Formula; Case; Method; Remark; Result
α-cristobalite SiO2(101) with 4.9 single silanols per nm²; "band of the Si-O stretch of OH bonded to Si (mixed with the motion of the slab's own bonds; the higher in wavenumber of 2 such; one mode per cell) at the reacting site after the step O-H* + SiH3(NiPr2) → O-SiH3* + HNiPr2, 1.6 nm² cell"; DFT (PBEsol); "not checked against measurements; another conformer than in r2SCAN+rVV10; the product may have lower forms; rough, from few k-points"; IIR per cell (in-plane, x + y) 110 km/mol
Si(110) covered with hydrogen except at the reacting site; band of the Si-H stretch of SiH bonded to three Si (3 modes per cell) beside the reacting site before the step SiHCl3(g) → SiCl3* + H* (at two bonded surface atoms (bare Si and bare Si)), 1.3 nm² supercell; r²SCAN+rVV10; not checked against measurements; IR intensity per cell with the field normal to the surface 31 km/mol